Computed values

In2Te (C2/m)
functional: r2SCAN
density of electronic states g(E) within roughly 0.2 eV on either side of the Fermi level: 0.206 states/eV per atom